Formula & Symmetry & System & Method & Remark & Result \\
\hline
Ag & Fm-3m & free-standing 1.19 nm thick (111) film, 5 atomic layers, with 6.9 F atoms/nm² adsorbed in an ordered layer on the top face & r²SCAN & - & relaxed interlayer spacing d_1,2 (layers numbered from the top) 2.329 angstrom; relaxed interlayer spacing d_2,3 (layers numbered from the top) 2.374 angstrom; relaxed interlayer spacing d_3,4 (layers numbered from the top) 2.368 angstrom \\
orthorhombic TiSi$_{2}$ & Fddd & free-standing 1.24 nm thick (010) film, ordered oxygen adatoms on the upper surface at 4.9 per nm², 18 atomic planes, both surfaces ending in silicon and cut 0.72 Å above the nearest underlying titanium plane, axes a, b, c in order of increasing length & r²SCAN & - & relaxed interlayer spacing d_1,2 (layers numbered from the top) 0.597 angstrom; relaxed interlayer spacing d_2,3 (layers numbered from the top) 0.816 angstrom; relaxed interlayer spacing d_3,4 (layers numbered from the top) 0.593 angstrom \\
hexagonal Re & P6$_{3}$/mmc & free-standing 0.72 nm thick (10-10) film, 6 atomic layers, Re termination top and bottom, bulk-truncated d$_{12}$ = 0.80 Å & r²SCAN & - & relaxed interlayer spacing d_1,2 (layers numbered from the top) 0.679 angstrom; relaxed interlayer spacing d_2,3 (layers numbered from the top) 1.588 angstrom; relaxed interlayer spacing d_3,4 (layers numbered from the top) 0.799 angstrom \\
orthorhombic Cu$_{3}$Al & Pmmn & free-standing 0.63 nm thick (100) film, a shorter than b, 3 atomic layers & r²SCAN & - & relaxed interlayer spacing d_1,2 (layers numbered from the top) 2.109 angstrom; relaxed interlayer spacing d_2,3 (layers numbered from the top) 2.109 angstrom \\
HfN & Fm-3m & free-standing 0.64 nm thick (110) film, 4 atomic layers & r²SCAN & magnetic here, unlike the bulk, perhaps spuriously & relaxed interlayer spacing d_1,2 (layers numbered from the top) 1.471 angstrom; relaxed interlayer spacing d_2,3 (layers numbered from the top) 1.702 angstrom; relaxed interlayer spacing d_3,4 (layers numbered from the top) 1.471 angstrom \\
orthorhombic IrSi & Pnma & free-standing 1.94 nm thick (100) film, atomic layers: 21, termination: Si on Ir (both surfaces), as-cut outer layer spacing: 1.00 Å & r²SCAN & - & relaxed interlayer spacing d_1,2 (layers numbered from the top) 0.846 angstrom; relaxed interlayer spacing d_2,3 (layers numbered from the top) 0.971 angstrom; relaxed interlayer spacing d_3,4 (layers numbered from the top) 0.778 angstrom \\
tetragonal NbP & I4$_{1}$md & free-standing 1.09 nm thick (112) film, 10 atomic layers thick, inequivalent surfaces, Nb-terminated top covered by an ordered hydrogen overlayer at 3.4 atoms nm⁻² & r²SCAN & magnetic here, unlike the bulk, perhaps spuriously & relaxed interlayer spacing d_1,2 (layers numbered from the top) 0.097 angstrom; relaxed interlayer spacing d_2,3 (layers numbered from the top) 1.928 angstrom; relaxed interlayer spacing d_3,4 (layers numbered from the top) 0.402 angstrom \\
OsAl & Pm-3m & free-standing 1.05 nm thick (100) film, 7 atomic layers, both faces Al-terminated & r²SCAN & - & relaxed interlayer spacing d_1,2 (layers numbered from the top) 1.261 angstrom; relaxed interlayer spacing d_2,3 (layers numbered from the top) 1.559 angstrom; relaxed interlayer spacing d_3,4 (layers numbered from the top) 1.489 angstrom \\
trigonal Cu$_{2}$Al$_{3}$ & P-3m1 & free-standing 2.99 nm thick (0001) film, atomic layers: 30, termination: Al on Cu (both surfaces), as-cut outer layer spacing: 0.95 Å & r²SCAN & magnetic here, unlike the bulk, perhaps spuriously & relaxed interlayer spacing d_1,2 (layers numbered from the top) 0.890 angstrom; relaxed interlayer spacing d_2,3 (layers numbered from the top) 0.703 angstrom; relaxed interlayer spacing d_3,4 (layers numbered from the top) 0.976 angstrom \\
cubic Au & Fm-3m & free-standing 0.71 nm thick (111) film, slab of 3 atomic layers, ordered N adlayer (6.8 atoms/nm²) on the top surface & r²SCAN & the adsorbed layer is unstable against desorbing as molecules & relaxed interlayer spacing d_1,2 (layers numbered from the top) 2.417 angstrom; relaxed interlayer spacing d_2,3 (layers numbered from the top) 2.379 angstrom \\